Relaxed structures from a DFT study of Th substituting for Ir at the Σ9 (221)[1-10] symmetric tilt grain boundary in fcc Ir; one Th atom per 0.45 nm² of boundary, pulled along its normal at 0 K with the lateral lattice held, 76-site bicrystal 5.4 Å across at its narrowest with boundaries 13 Å apart

They can include metastable forms, forms that only their symmetry keeps from distorting, and reference structures, such as a clean host or a free molecule. Many lattices were held, and may come from another functional. Learned potentials proposed many of the starting structures, and made any amorphous part.

A periodic cell (74 Ir and 2 Th atoms), relaxed in PBEsol with the lattice held, which leaves a tensile stress of 18.3 GPa along z:
76
Lattice="5.4219 0 0 2.7109 8.1328 0 0 0 27.1252" pbc="T T T"
Th 2.056 4.707 0.008
Ir 4.774 6.08 0.92
Ir 4.949 3.31 1.031
Ir 0.687 0.374 1.625
Ir 3.318 0.397 1.63
Ir 1.943 2.575 2.275
Ir 3.411 4.794 2.88
Ir 6.072 4.833 2.916
Ir 4.721 7.101 3.467
Ir 7.429 7.109 3.519
Ir 0.63 1.22 4.219
Ir 3.377 1.229 4.182
Ir 2.018 3.485 4.8
Ir 4.724 3.446 4.877
Ir 3.369 5.743 5.456
Ir 6.079 5.746 5.511
Ir 4.722 7.991 6.163
Ir 7.438 8.005 6.166
Ir 3.371 2.129 6.808
Ir 6.079 2.127 6.818
Ir 2.013 4.385 7.448
Ir 4.727 4.39 7.474
Ir 3.372 6.645 8.103
Ir 6.076 6.636 8.135
Ir 2.004 0.785 8.781
Ir 4.728 0.776 8.767
Ir 3.367 3.064 9.445
Ir 6.082 3.06 9.456
Ir 1.997 5.293 10.103
Ir 4.733 5.294 10.094
Ir 6.075 7.54 10.73
Ir 3.366 7.555 10.757
Ir 2.044 1.713 11.355
Ir 4.698 1.712 11.362
Ir 3.366 3.941 12.08
Ir 4.769 6.235 12.734
Ir 7.407 6.299 12.688
Ir 0.72 0.309 13.2
Th 6.064 3.421 13.571
Ir 3.346 2.048 14.483
Ir 3.17 4.818 14.593
Ir 4.802 7.731 15.193
Ir 7.432 7.754 15.188
Ir 6.176 5.553 15.838
Ir 4.709 3.333 16.443
Ir 2.048 3.295 16.479
Ir 3.399 1.027 17.03
Ir 0.691 1.019 17.082
Ir 4.743 6.899 17.745
Ir 7.489 6.907 17.782
Ir 6.102 4.643 18.363
Ir 3.395 4.682 18.439
Ir 4.751 2.384 19.018
Ir 2.041 2.382 19.073
Ir 0.682 0.123 19.729
Ir 3.397 0.136 19.726
Ir 2.041 6.001 20.38
Ir 4.748 5.999 20.371
Ir 3.392 3.738 21.036
Ir 6.107 3.743 21.011
Ir 2.043 1.492 21.698
Ir 4.748 1.483 21.666
Ir 6.116 7.343 22.344
Ir 3.392 7.352 22.329
Ir 2.038 5.067 23.019
Ir 4.753 5.063 23.008
Ir 3.386 2.834 23.657
Ir 6.122 2.834 23.666
Ir 2.045 0.587 24.292
Ir 4.754 0.572 24.32
Ir 3.422 6.416 24.925
Ir 6.075 6.414 24.918
Ir 4.754 4.186 25.643
Ir 0.713 1.829 26.251
Ir 3.351 1.893 26.296
Ir 7.399 7.819 26.762

A periodic cell (74 Ir and 2 Th atoms), relaxed in PBEsol with the lattice held, which leaves a tensile stress of 19.4 GPa along z:
76
Lattice="5.4219 0 0 2.7109 8.1328 0 0 0 27.8718" pbc="T T T"
Th 2.049 5.046 0.065
Ir 5.08 3.279 0.88
Ir 4.7 5.827 1.215
Ir 3.289 8.073 1.794
Ir 6.003 8.112 1.776
Ir 1.791 2.168 2.458
Ir 3.31 4.391 3.044
Ir 5.989 4.42 3.085
Ir 4.638 6.717 3.715
Ir 7.343 6.701 3.705
Ir 0.546 0.835 4.391
Ir 3.29 0.839 4.362
Ir 1.929 3.105 4.967
Ir 4.632 3.069 5.057
Ir 3.276 5.356 5.658
Ir 5.99 5.36 5.702
Ir 4.635 7.614 6.373
Ir 7.348 7.623 6.364
Ir 3.281 1.754 7.002
Ir 5.989 1.752 6.995
Ir 1.924 3.998 7.656
Ir 4.637 3.996 7.685
Ir 3.28 6.26 8.282
Ir 5.984 6.253 8.316
Ir 1.91 0.409 8.968
Ir 4.638 0.399 8.965
Ir 3.277 2.661 9.716
Ir 5.993 2.671 9.659
Ir 1.916 4.917 10.266
Ir 4.641 4.919 10.268
Ir 5.987 7.184 10.901
Ir 3.273 7.199 10.964
Ir 1.926 1.303 11.572
Ir 4.645 1.313 11.578
Ir 3.316 3.466 12.458
Ir 4.718 5.76 12.806
Ir 7.257 5.806 12.76
Ir 3.377 7.918 13.545
Th 6.075 3.082 14
Ir 3.044 4.849 14.816
Ir 3.424 2.301 15.151
Ir 2.121 0.015 15.712
Ir 4.835 0.054 15.73
Ir 6.333 5.959 16.393
Ir 2.135 3.708 17.021
Ir 4.814 3.737 16.98
Ir 0.78 1.427 17.641
Ir 3.486 1.411 17.65
Ir 4.834 7.289 18.298
Ir 7.578 7.293 18.326
Ir 6.195 5.023 18.903
Ir 3.492 5.059 18.993
Ir 2.134 2.768 19.638
Ir 4.848 2.771 19.593
Ir 0.776 0.505 20.299
Ir 3.489 0.514 20.309
Ir 2.135 6.376 20.93
Ir 4.843 6.374 20.937
Ir 3.487 4.132 21.621
Ir 6.2 4.129 21.592
Ir 4.844 1.868 22.218
Ir 2.14 1.875 22.252
Ir 3.486 7.728 22.9
Ir 6.214 7.719 22.904
Ir 2.131 5.456 23.594
Ir 4.847 5.467 23.651
Ir 3.483 3.208 24.203
Ir 6.208 3.211 24.202
Ir 2.137 0.944 24.837
Ir 4.851 0.929 24.9
Ir 3.479 6.815 25.514
Ir 6.198 6.826 25.508
Ir 4.807 4.663 26.395
Ir 0.867 2.322 26.695
Ir 3.406 2.368 26.741
Ir 4.747 0.211 27.481

A periodic cell (74 Ir and 2 Th atoms), relaxed in PBEsol with the lattice held, which leaves a tensile stress of 23.4 GPa along z:
76
Lattice="5.4219 0 0 2.7109 8.1328 0 0 0 28.6183" pbc="T T T"
Th 2.036 5.202 0.039
Ir 5.213 3.237 0.821
Ir 4.654 5.734 1.355
Ir 3.191 7.987 1.869
Ir 5.963 7.997 1.936
Ir 1.691 2.052 2.639
Ir 5.896 4.283 3.195
Ir 3.219 4.326 3.253
Ir 4.557 6.626 3.848
Ir 7.269 6.615 3.864
Ir 3.207 0.746 4.545
Ir 0.468 0.738 4.571
Ir 1.84 3.015 5.132
Ir 4.55 2.989 5.225
Ir 3.198 5.272 5.838
Ir 5.91 5.27 5.873
Ir 7.268 7.53 6.546
Ir 4.556 7.526 6.56
Ir 3.199 1.667 7.187
Ir 5.906 1.665 7.182
Ir 1.841 3.909 7.854
Ir 4.555 3.902 7.885
Ir 3.197 6.176 8.47
Ir 5.902 6.167 8.508
Ir 1.828 0.317 9.176
Ir 4.555 0.313 9.172
Ir 5.914 2.58 9.865
Ir 3.198 2.573 9.954
Ir 1.837 4.844 10.45
Ir 4.556 4.848 10.454
Ir 5.909 7.09 11.126
Ir 3.191 7.114 11.231
Ir 1.849 1.211 11.811
Ir 4.57 1.23 11.809
Ir 3.291 3.306 12.873
Ir 4.612 5.635 13.016
Ir 7.157 5.667 12.979
Ir 3.284 7.746 13.912
Th 6.087 2.921 14.347
Ir 2.912 4.883 15.131
Ir 3.469 2.386 15.663
Ir 2.159 0.124 16.242
Ir 4.931 0.134 16.178
Ir 6.432 6.067 16.946
Ir 2.227 3.837 17.503
Ir 4.904 3.795 17.56
Ir 0.854 1.505 18.172
Ir 3.566 1.494 18.156
Ir 4.916 7.375 18.852
Ir 7.655 7.382 18.878
Ir 6.283 5.105 19.439
Ir 3.573 5.132 19.533
Ir 4.925 2.848 20.146
Ir 2.213 2.851 20.181
Ir 0.855 0.59 20.853
Ir 3.567 0.595 20.867
Ir 2.217 6.456 21.49
Ir 4.924 6.454 21.494
Ir 3.568 4.219 22.193
Ir 6.282 4.211 22.162
Ir 4.925 1.945 22.777
Ir 2.221 1.953 22.815
Ir 3.568 7.808 23.48
Ir 6.295 7.803 23.483
Ir 2.209 5.541 24.173
Ir 4.925 5.548 24.263
Ir 3.568 3.272 24.76
Ir 6.286 3.276 24.757
Ir 2.214 1.031 25.434
Ir 4.932 1.007 25.54
Ir 3.553 6.891 26.118
Ir 6.275 6.909 26.119
Ir 4.832 4.817 27.186
Ir 0.967 2.456 27.287
Ir 3.513 2.488 27.323
Ir 4.841 0.378 28.221

A periodic cell (74 Ir and 2 Th atoms), relaxed in PBEsol with the lattice held, which leaves a tensile stress of 23.3 GPa along z:
76
Lattice="5.4219 0 0 2.7109 8.1328 0 0 0 28.9916" pbc="T T T"
Ir 5.339 3.234 0.776
Ir 4.576 5.648 1.434
Ir 3.009 7.899 1.844
Ir 5.778 7.918 2.132
Ir 1.516 1.951 2.741
Ir 5.72 4.169 3.262
Ir 3.036 4.259 3.4
Ir 4.383 6.53 3.933
Ir 7.109 6.535 3.992
Ir 0.305 0.644 4.689
Ir 3.038 0.657 4.676
Ir 1.664 2.928 5.234
Ir 4.386 2.908 5.32
Ir 3.041 5.19 5.952
Ir 5.749 5.178 5.989
Ir 4.392 7.435 6.67
Ir 7.104 7.442 6.658
Ir 3.036 1.58 7.294
Ir 5.742 1.583 7.288
Ir 1.676 3.818 7.967
Ir 4.391 3.814 7.994
Ir 3.033 6.084 8.578
Ir 5.737 6.078 8.622
Ir 1.664 0.229 9.277
Ir 4.386 0.227 9.282
Ir 5.751 2.489 9.974
Ir 3.035 2.482 10.064
Ir 1.671 4.754 10.561
Ir 4.388 4.753 10.573
Ir 5.742 7.007 11.234
Ir 3.028 7.027 11.301
Ir 1.689 1.127 11.93
Ir 4.412 1.137 11.933
Ir 3.205 3.237 12.998
Ir 4.418 5.59 13.126
Ir 6.981 5.599 13.087
Ir 3.03 7.676 13.994
Th 6.045 2.879 14.439
Ir 2.784 4.882 15.273
Ir 3.546 2.468 15.929
Ir 5.114 0.217 16.341
Ir 2.345 0.197 16.627
Ir 6.607 6.164 17.236
Ir 2.402 3.947 17.757
Ir 5.087 3.857 17.894
Ir 3.74 1.586 18.428
Ir 1.013 1.581 18.486
Ir 5.085 7.459 19.171
Ir 7.818 7.471 19.183
Ir 6.459 5.188 19.729
Ir 3.737 5.208 19.815
Ir 5.082 2.926 20.446
Ir 2.374 2.938 20.484
Ir 1.019 0.675 21.153
Ir 3.731 0.681 21.164
Ir 2.381 6.533 21.782
Ir 5.087 6.536 21.788
Ir 3.732 4.302 22.489
Ir 6.447 4.299 22.462
Ir 2.386 2.038 23.117
Ir 5.09 2.032 23.073
Ir 3.737 7.89 23.777
Ir 6.458 7.887 23.771
Ir 2.372 5.627 24.469
Ir 5.088 5.634 24.559
Ir 3.734 3.364 25.067
Ir 6.452 3.363 25.055
Ir 2.381 1.109 25.729
Ir 5.095 1.09 25.795
Ir 3.711 6.979 26.427
Ir 6.434 6.99 26.424
Ir 4.917 4.879 27.492
Ir 1.142 2.517 27.582
Ir 3.705 2.526 27.621
Ir 5.094 0.44 28.489
Th 2.077 5.238 28.934

A periodic cell (74 Ir and 2 Th atoms), relaxed in PBEsol with the lattice held, which leaves a tensile stress of 23.8 GPa along z:
76
Lattice="5.4219 0 0 2.7109 8.1328 0 0 0 28.805" pbc="T T T"
Th 2.034 5.228 0.013
Ir 5.258 3.227 0.803
Ir 4.623 5.702 1.385
Ir 3.128 7.957 1.867
Ir 5.906 7.968 2.011
Ir 1.628 2.016 2.682
Ir 5.838 4.243 3.22
Ir 3.159 4.309 3.315
Ir 4.502 6.596 3.879
Ir 7.219 6.591 3.912
Ir 0.416 0.708 4.622
Ir 3.152 0.717 4.597
Ir 1.783 2.987 5.173
Ir 4.497 2.964 5.266
Ir 3.148 5.246 5.886
Ir 5.859 5.241 5.92
Ir 4.503 7.497 6.606
Ir 7.215 7.502 6.593
Ir 3.147 1.64 7.231
Ir 5.853 1.639 7.229
Ir 1.788 3.88 7.904
Ir 4.502 3.873 7.934
Ir 3.144 6.147 8.516
Ir 5.849 6.14 8.556
Ir 1.775 0.288 9.223
Ir 4.5 0.285 9.222
Ir 5.862 2.55 9.916
Ir 3.147 2.545 10.007
Ir 1.784 4.818 10.496
Ir 4.501 4.821 10.501
Ir 5.856 7.063 11.178
Ir 3.139 7.086 11.279
Ir 1.799 1.185 11.867
Ir 4.519 1.203 11.868
Ir 3.268 3.269 12.965
Ir 7.096 5.635 13.031
Ir 4.545 5.609 13.067
Ir 3.199 7.705 13.971
Th 6.082 2.891 14.415
Ir 2.858 4.893 15.205
Ir 3.493 2.418 15.787
Ir 4.989 0.163 16.268
Ir 2.211 0.152 16.414
Ir 6.488 6.104 17.084
Ir 2.278 3.877 17.623
Ir 4.957 3.811 17.718
Ir 0.897 1.528 18.314
Ir 3.614 1.523 18.282
Ir 4.964 7.402 18.999
Ir 7.7 7.411 19.024
Ir 6.333 5.132 19.575
Ir 3.619 5.155 19.669
Ir 2.257 2.879 20.323
Ir 4.968 2.873 20.289
Ir 0.901 0.618 20.996
Ir 3.613 0.622 21.009
Ir 2.263 6.48 21.631
Ir 4.969 6.48 21.634
Ir 3.614 4.246 22.336
Ir 6.328 4.239 22.306
Ir 4.972 1.972 22.918
Ir 2.267 1.98 22.959
Ir 3.616 7.834 23.624
Ir 6.341 7.831 23.626
Ir 2.254 5.569 24.318
Ir 4.97 5.575 24.407
Ir 3.615 3.298 24.904
Ir 6.332 3.301 24.899
Ir 2.26 1.056 25.58
Ir 4.978 1.033 25.681
Ir 3.597 6.916 26.27
Ir 6.317 6.934 26.269
Ir 1.02 2.484 27.433
Ir 4.848 4.851 27.369
Ir 3.571 2.51 27.47
Ir 4.917 0.415 28.374

A periodic cell (74 Ir and 2 Th atoms), relaxed in RPBE with the lattice held, which leaves a compressive stress of 7.8 GPa along z:
76
Lattice="5.4985 0 0 2.7493 8.2478 0 0 0 25.2374" pbc="T T T"
Ir 4.809 6.346 0.534
Ir 7.559 6.571 0.537
Ir 3.4 0.297 1.349
Ir 0.721 0.299 1.351
Ir 4.813 2.68 1.645
Ir 2.062 2.584 1.816
Ir 3.438 4.897 2.403
Ir 6.181 4.896 2.405
Ir 4.811 7.134 3.148
Ir 7.556 7.169 3.152
Ir 3.444 1.246 3.783
Ir 0.674 1.254 3.787
Ir 4.807 3.533 4.334
Ir 2.062 3.534 4.357
Ir 3.431 5.792 5.044
Ir 6.187 5.793 5.055
Ir 4.808 8.117 5.669
Ir 7.557 8.116 5.682
Ir 3.438 2.165 6.311
Ir 6.18 2.156 6.295
Ir 2.059 4.405 6.957
Ir 4.81 4.404 6.959
Ir 3.436 6.753 7.546
Ir 6.182 6.713 7.571
Ir 2.059 0.791 8.233
Ir 4.81 0.793 8.23
Ir 3.432 3.065 8.924
Ir 6.185 3.053 8.932
Ir 2.056 5.355 9.486
Ir 4.813 5.354 9.482
Ir 6.183 7.592 10.122
Ir 3.435 7.652 10.097
Ir 2.085 1.603 10.828
Ir 4.782 1.606 10.827
Ir 3.435 3.98 11.416
Th 6.186 4.051 11.981
Ir 4.75 6.414 12.018
Ir 7.617 6.419 12.015
Ir 0.683 1.671 13.155
Ir 3.433 1.896 13.153
Ir 4.842 7.945 13.968
Ir 7.521 7.943 13.97
Ir 3.428 5.562 14.263
Ir 6.18 5.659 14.435
Ir 2.06 3.346 15.024
Ir 4.803 3.346 15.021
Ir 0.685 1.074 15.77
Ir 3.431 1.108 15.767
Ir 4.798 6.996 16.402
Ir 7.567 6.989 16.405
Ir 3.435 4.709 16.953
Ir 6.18 4.709 16.976
Ir 2.054 2.449 17.674
Ir 4.811 2.451 17.662
Ir 0.684 0.126 18.301
Ir 3.434 0.125 18.288
Ir 2.061 6.086 18.913
Ir 4.803 6.078 18.93
Ir 3.431 3.838 19.578
Ir 6.183 3.838 19.576
Ir 2.059 1.53 20.19
Ir 4.806 1.489 20.165
Ir 3.432 7.45 20.849
Ir 6.183 7.452 20.852
Ir 4.809 5.178 21.543
Ir 2.057 5.19 21.551
Ir 3.428 2.889 22.101
Ir 6.185 2.888 22.105
Ir 4.806 0.59 22.715
Ir 2.058 0.651 22.741
Ir 3.459 6.636 23.446
Ir 6.157 6.64 23.447
Ir 4.805 4.263 24.036
Ir 0.624 1.823 24.633
Ir 3.491 1.829 24.637
Th 2.054 4.192 24.599

A periodic cell (74 Ir and 2 Th atoms), relaxed in RPBE with the lattice held, which leaves a tensile stress of 6.1 GPa along z:
76
Lattice="5.4985 0 0 2.7493 8.2478 0 0 0 25.9945" pbc="T T T"
Ir 7.556 6.583 0.548
Ir 4.805 6.323 0.551
Ir 0.717 0.315 1.437
Ir 3.399 0.313 1.436
Ir 4.811 2.681 1.665
Ir 2.06 2.59 1.937
Ir 3.443 4.903 2.514
Ir 6.173 4.901 2.513
Ir 4.809 7.149 3.262
Ir 7.554 7.171 3.255
Ir 3.441 1.247 3.92
Ir 0.673 1.254 3.925
Ir 2.06 3.543 4.506
Ir 4.807 3.54 4.478
Ir 3.43 5.802 5.207
Ir 6.186 5.802 5.222
Ir 4.806 8.121 5.841
Ir 7.556 8.122 5.856
Ir 3.438 2.173 6.496
Ir 6.179 2.164 6.48
Ir 2.058 4.417 7.164
Ir 4.809 4.415 7.166
Ir 6.181 6.725 7.788
Ir 3.435 6.764 7.762
Ir 2.055 0.8 8.463
Ir 4.811 0.803 8.457
Ir 3.43 3.07 9.171
Ir 6.183 3.063 9.179
Ir 2.053 5.366 9.744
Ir 4.813 5.365 9.734
Ir 6.182 7.606 10.39
Ir 3.435 7.659 10.367
Ir 2.081 1.63 11.134
Ir 4.785 1.632 11.135
Ir 3.435 3.991 11.677
Th 6.186 4.092 12.387
Ir 4.754 6.5 12.359
Ir 7.612 6.504 12.354
Ir 0.682 1.659 13.545
Ir 3.432 1.919 13.548
Ir 4.839 7.929 14.434
Ir 7.52 7.927 14.434
Ir 3.426 5.56 14.661
Ir 6.177 5.652 14.935
Ir 2.065 3.341 15.51
Ir 4.795 3.339 15.511
Ir 0.684 1.072 16.252
Ir 3.429 1.093 16.259
Ir 4.796 6.995 16.918
Ir 7.564 6.988 16.922
Ir 3.432 4.703 17.475
Ir 6.178 4.7 17.503
Ir 2.051 2.44 18.22
Ir 4.808 2.441 18.204
Ir 3.432 0.121 18.839
Ir 0.681 0.121 18.853
Ir 2.059 6.078 19.477
Ir 4.8 6.07 19.493
Ir 3.429 3.828 20.164
Ir 6.179 3.826 20.161
Ir 2.056 1.517 20.786
Ir 4.803 1.479 20.759
Ir 3.427 7.439 21.454
Ir 6.182 7.442 21.46
Ir 2.055 5.179 22.176
Ir 4.807 5.173 22.168
Ir 3.425 2.878 22.731
Ir 6.185 2.876 22.741
Ir 2.056 0.636 23.387
Ir 4.803 0.583 23.364
Ir 3.453 6.61 24.132
Ir 6.156 6.613 24.132
Ir 4.802 4.252 24.673
Ir 0.626 1.739 25.351
Ir 3.484 1.742 25.356
Th 2.052 4.151 25.384

A periodic cell (74 Ir and 2 Th atoms), relaxed in RPBE with the lattice held, which leaves a tensile stress of 14.5 GPa along z:
76
Lattice="5.4985 0 0 2.7493 8.2478 0 0 0 26.7517" pbc="T T T"
Ir 7.554 6.795 0.344
Ir 4.803 6.378 0.62
Ir 0.719 0.416 1.527
Ir 3.396 0.418 1.528
Ir 4.808 2.803 1.459
Ir 2.055 2.666 2.163
Ir 3.457 4.949 2.669
Ir 6.157 4.948 2.664
Ir 7.552 7.228 3.349
Ir 4.81 7.217 3.373
Ir 0.672 1.291 4.093
Ir 3.445 1.29 4.085
Ir 2.059 3.61 4.68
Ir 4.807 3.587 4.661
Ir 3.431 5.87 5.377
Ir 6.187 5.869 5.396
Ir 4.808 8.168 6.032
Ir 7.556 8.17 6.049
Ir 3.439 2.231 6.683
Ir 6.18 2.222 6.678
Ir 2.058 4.482 7.368
Ir 4.809 4.476 7.376
Ir 3.437 6.815 7.982
Ir 6.181 6.782 8.012
Ir 2.056 0.861 8.688
Ir 4.812 0.864 8.67
Ir 3.432 3.134 9.433
Ir 6.186 3.13 9.406
Ir 2.05 5.422 10.001
Ir 4.819 5.423 9.975
Ir 3.434 7.713 10.611
Ir 6.184 7.673 10.646
Ir 2.083 1.719 11.386
Ir 4.787 1.72 11.394
Ir 3.438 4.064 11.993
Ir 4.764 6.589 12.633
Ir 7.6 6.589 12.631
Th 6.188 4.098 12.947
Ir 0.688 1.443 13.717
Ir 3.44 1.862 13.995
Ir 3.435 5.437 14.837
Ir 4.845 7.822 14.904
Ir 7.523 7.824 14.903
Ir 6.187 5.574 15.54
Ir 2.085 3.291 16.041
Ir 4.785 3.29 16.044
Ir 0.689 1.011 16.725
Ir 3.432 1.023 16.749
Ir 4.796 6.949 17.461
Ir 7.57 6.949 17.47
Ir 3.435 4.653 18.036
Ir 6.182 4.629 18.056
Ir 2.055 2.371 18.772
Ir 4.811 2.369 18.753
Ir 0.685 0.07 19.425
Ir 3.434 0.072 19.408
Ir 2.062 6.018 20.054
Ir 4.803 6.008 20.059
Ir 6.183 3.757 20.744
Ir 3.433 3.763 20.752
Ir 4.805 1.424 21.358
Ir 2.061 1.458 21.388
Ir 3.429 7.376 22.046
Ir 6.185 7.378 22.064
Ir 2.056 5.109 22.783
Ir 4.809 5.105 22.809
Ir 3.422 2.816 23.351
Ir 6.192 2.817 23.377
Ir 4.807 0.526 23.987
Ir 2.057 0.566 24.022
Ir 3.453 6.519 24.77
Ir 6.158 6.521 24.764
Ir 4.803 4.175 25.369
Ir 0.641 1.65 26.006
Ir 3.477 1.65 26.009
Th 2.054 4.141 26.321

A periodic cell (74 Ir and 2 Th atoms), relaxed in RPBE with the lattice held, which leaves a tensile stress of 14.5 GPa along z:
76
Lattice="5.4985 0 0 2.7493 8.2478 0 0 0 27.5088" pbc="T T T"
Th 2.09 4.805 0.013
Ir 5.052 3.397 1.014
Ir 4.831 6.145 0.966
Ir 0.691 0.337 1.666
Ir 3.357 0.37 1.663
Ir 1.944 2.576 2.317
Ir 3.453 4.822 2.925
Ir 6.155 4.87 2.968
Ir 4.781 7.17 3.53
Ir 7.525 7.178 3.579
Ir 3.415 1.212 4.247
Ir 0.629 1.203 4.292
Ir 2.04 3.502 4.867
Ir 4.783 3.46 4.957
Ir 3.408 5.791 5.536
Ir 6.157 5.795 5.596
Ir 4.781 8.068 6.261
Ir 7.535 8.085 6.26
Ir 3.411 2.126 6.906
Ir 6.157 2.123 6.915
Ir 2.034 4.412 7.556
Ir 4.786 4.417 7.584
Ir 3.411 6.705 8.214
Ir 6.153 6.694 8.249
Ir 2.022 0.763 8.902
Ir 4.786 0.751 8.889
Ir 3.405 3.071 9.58
Ir 6.16 3.071 9.589
Ir 2.015 5.335 10.24
Ir 4.792 5.335 10.23
Ir 3.404 7.63 10.908
Ir 6.152 7.61 10.872
Ir 2.063 1.702 11.508
Ir 4.759 1.701 11.516
Ir 3.412 3.951 12.244
Ir 7.5 6.343 12.85
Ir 4.834 6.277 12.897
Ir 0.731 0.263 13.384
Th 6.148 3.438 13.767
Ir 3.407 2.098 14.72
Ir 3.185 4.847 14.768
Ir 4.882 7.874 15.417
Ir 7.548 7.906 15.42
Ir 6.294 5.668 16.073
Ir 2.083 3.374 16.723
Ir 4.785 3.422 16.679
Ir 0.713 1.066 17.334
Ir 3.457 1.074 17.284
Ir 4.824 7.032 18.002
Ir 7.609 7.041 18.046
Ir 6.198 4.741 18.622
Ir 3.456 4.784 18.712
Ir 4.83 2.452 19.29
Ir 2.082 2.449 19.35
Ir 0.704 0.158 20.015
Ir 3.458 0.175 20.016
Ir 2.082 6.121 20.669
Ir 4.828 6.117 20.661
Ir 3.452 3.827 21.339
Ir 6.205 3.832 21.311
Ir 2.085 1.549 22.004
Ir 4.827 1.538 21.969
Ir 3.452 7.492 22.644
Ir 6.217 7.481 22.657
Ir 2.079 5.173 23.344
Ir 4.833 5.172 23.335
Ir 3.447 2.909 23.985
Ir 6.223 2.909 23.995
Ir 2.086 0.633 24.626
Ir 4.835 0.613 24.663
Ir 3.48 6.542 25.271
Ir 6.176 6.541 25.262
Ir 4.826 4.293 25.999
Ir 0.739 1.9 26.605
Ir 3.405 1.967 26.652
Ir 7.508 7.98 27.139

A periodic cell (74 Ir and 2 Th atoms), relaxed in RPBE with the lattice held, which leaves a tensile stress of 15.3 GPa along z:
76
Lattice="5.4985 0 0 2.7493 8.2478 0 0 0 28.2659" pbc="T T T"
Th 2.07 5.158 0.058
Ir 5.175 3.335 0.87
Ir 4.75 5.895 1.253
Ir 3.318 8.166 1.822
Ir 6.077 8.2 1.809
Ir 1.786 2.176 2.509
Ir 3.336 4.437 3.102
Ir 6.055 4.455 3.131
Ir 4.685 6.789 3.778
Ir 7.428 6.776 3.766
Ir 3.318 0.827 4.433
Ir 0.535 0.825 4.46
Ir 1.938 3.128 5.037
Ir 4.677 3.089 5.133
Ir 3.304 5.409 5.742
Ir 6.055 5.414 5.787
Ir 4.683 7.698 6.471
Ir 7.433 7.708 6.458
Ir 3.308 1.756 7.1
Ir 6.054 1.753 7.091
Ir 1.932 4.028 7.765
Ir 4.683 4.025 7.797
Ir 3.307 6.326 8.391
Ir 6.049 6.318 8.426
Ir 1.916 0.392 9.092
Ir 4.684 0.382 9.089
Ir 6.06 2.685 9.791
Ir 3.304 2.674 9.866
Ir 1.924 4.967 10.393
Ir 4.688 4.969 10.395
Ir 6.053 7.254 11.046
Ir 3.299 7.277 11.121
Ir 1.934 1.29 11.732
Ir 4.692 1.302 11.733
Ir 3.361 3.464 12.657
Ir 7.33 5.846 12.921
Ir 4.77 5.798 12.964
Ir 3.421 7.983 13.749
Th 6.163 3.089 14.19
Ir 3.059 4.911 15.003
Ir 3.483 2.35 15.386
Ir 2.157 0.046 15.942
Ir 4.916 0.08 15.954
Ir 6.447 6.069 16.642
Ir 4.898 3.809 17.234
Ir 2.179 3.791 17.264
Ir 0.806 1.47 17.899
Ir 3.549 1.457 17.911
Ir 4.916 7.419 18.565
Ir 7.699 7.422 18.593
Ir 6.296 5.118 19.17
Ir 3.557 5.157 19.265
Ir 2.179 2.833 19.919
Ir 4.93 2.837 19.875
Ir 0.8 0.538 20.591
Ir 3.551 0.548 20.604
Ir 2.18 6.493 21.223
Ir 4.926 6.49 21.232
Ir 3.551 4.221 21.93
Ir 6.302 4.218 21.898
Ir 4.927 1.92 22.523
Ir 2.185 1.929 22.559
Ir 3.55 7.864 23.221
Ir 6.318 7.854 23.225
Ir 2.175 5.561 23.924
Ir 4.931 5.572 23.999
Ir 3.546 3.277 24.528
Ir 6.31 3.278 24.526
Ir 2.181 0.992 25.178
Ir 4.936 0.969 25.254
Ir 3.542 6.944 25.865
Ir 6.3 6.956 25.865
Ir 4.873 4.783 26.791
Ir 0.904 2.401 27.053
Ir 3.464 2.448 27.096
Ir 4.813 0.264 27.882

A periodic cell (74 Ir and 2 Th atoms), relaxed in RPBE with the lattice held, which leaves a tensile stress of 18.6 GPa along z:
76
Lattice="5.4985 0 0 2.7493 8.2478 0 0 0 29.023" pbc="T T T"
Th 2.059 5.298 0.014
Ir 5.327 3.301 0.817
Ir 4.693 5.805 1.386
Ir 3.197 8.087 1.873
Ir 6.011 8.097 2.001
Ir 1.659 2.066 2.689
Ir 5.943 4.326 3.237
Ir 3.225 4.393 3.331
Ir 4.587 6.709 3.908
Ir 7.34 6.709 3.934
Ir 3.217 0.746 4.624
Ir 0.442 0.741 4.655
Ir 1.829 3.051 5.204
Ir 4.58 3.024 5.305
Ir 3.211 5.339 5.929
Ir 5.961 5.335 5.966
Ir 7.337 7.628 6.645
Ir 4.587 7.621 6.662
Ir 3.211 1.681 7.286
Ir 5.955 1.681 7.284
Ir 4.585 3.944 8.003
Ir 1.833 3.951 7.97
Ir 5.951 6.245 8.625
Ir 3.208 6.253 8.581
Ir 1.819 0.312 9.303
Ir 4.584 0.307 9.3
Ir 5.966 2.604 10
Ir 3.21 2.601 10.112
Ir 1.828 4.906 10.584
Ir 4.586 4.91 10.586
Ir 5.959 7.171 11.275
Ir 3.201 7.202 11.389
Ir 1.843 1.212 11.977
Ir 4.602 1.231 11.969
Ir 3.332 3.318 13.073
Ir 7.208 5.721 13.149
Ir 4.637 5.69 13.185
Ir 3.295 7.828 14.1
Th 6.178 2.942 14.526
Ir 2.909 4.941 15.328
Ir 3.544 2.436 15.897
Ir 5.04 0.153 16.387
Ir 2.224 0.143 16.512
Ir 6.578 6.175 17.201
Ir 2.293 3.915 17.749
Ir 5.011 3.848 17.842
Ir 0.896 1.532 18.445
Ir 3.649 1.532 18.419
Ir 5.019 7.495 19.136
Ir 7.794 7.501 19.166
Ir 6.407 5.19 19.715
Ir 3.656 5.216 19.817
Ir 5.026 2.902 20.441
Ir 2.275 2.906 20.477
Ir 0.899 0.613 21.157
Ir 3.65 0.62 21.173
Ir 2.281 6.56 21.796
Ir 5.025 6.56 21.797
Ir 3.651 4.297 22.515
Ir 6.403 4.29 22.481
Ir 2.286 1.996 23.136
Ir 5.029 1.988 23.093
Ir 3.653 7.934 23.812
Ir 6.418 7.929 23.815
Ir 2.271 5.637 24.511
Ir 5.026 5.641 24.624
Ir 3.65 3.331 25.098
Ir 6.409 3.335 25.096
Ir 2.278 1.07 25.786
Ir 5.035 1.039 25.899
Ir 3.634 7.01 26.482
Ir 6.393 7.03 26.488
Ir 4.904 4.923 27.584
Ir 1.028 2.52 27.66
Ir 3.6 2.551 27.696
Ir 4.944 0.411 28.609
